AgZn2GaS4 [Pmn21] | revPBE | calculated electronic band gap: 1.68 eV